Computed values

1. amorphous Al2O3 with 7.2 OH per nm², W(CO)6 adsorbed on a full inhibitor layer of (dimethylamino)trimethylsilane (bound by SiMe3(NMe2) + H* → SiC3H9* + C2H7N; 2.7 per nm²), less one molecule per cell,, 1.11 nm² cell, gas at 10 Pa: transition-state theory on HSE06-D3(BJ)//r2SCAN+rVV10 (remark: not checked against measurements; one patch of a glass that a learned potential made; the slab has a lower form; with estimated vibrations) log10 of the equilibrium fractional coverage of the molecular (non-dissociated) precursor state at 250 °C, ignoring its reactions -6.1
2. disordered RuO2/Ru(0001) with 3.8 OH nm⁻², a stand-in for ruthenium's native oxide, HfCl4 adsorbed on a full inhibitor layer of bis(dimethylamino)dimethylsilane (bound by SiMe2(NMe2)2 + H* → SiC4H12N* + C2H7N; 1.9 per nm²), 1.57 nm² periodic slab, gas held at 10 Pa: transition-state theory on r2SCAN+rVV10 (remark: not checked against measurements; one patch of a glass that a learned potential made; with estimated vibrations) log10 of the equilibrium fractional coverage of the molecular (non-dissociated) precursor state at 250 °C, ignoring its reactions -8.5
3. amorphous InGaZnO4 with 6.9 OH per nm², tetrakis(dimethylamido)hafnium adsorbed, 1.16 nm² cell, gas at 10 Pa: transition-state theory on HSE06-D3(BJ)//r2SCAN+rVV10 (remark: not checked against measurements; a lower, reacted state exists; one patch of a glass that a learned potential made; the slab has a lower form) log10 of the equilibrium fractional coverage of the molecular (non-dissociated) precursor state at 250 °C, ignoring its reactions 0.0
4. amorphous Si3N4 with 4.3 NH2 and 4.3 NH per nm², MoOF4 adsorbed on a full inhibitor layer of acetylacetone (enol) (bound by Hacac + NH2* → C5H7O2* + NH3; 3.4 per nm²), less one molecule per cell,, 1.16 nm² cell, gas at 10 Pa: transition-state theory on r2SCAN+rVV10 (remark: not checked against measurements; one patch of a glass that a learned potential made; the slab has a lower form; with estimated vibrations) log10 of the equilibrium fractional coverage of the molecular (non-dissociated) precursor state at 400 °C, ignoring its reactions -3.7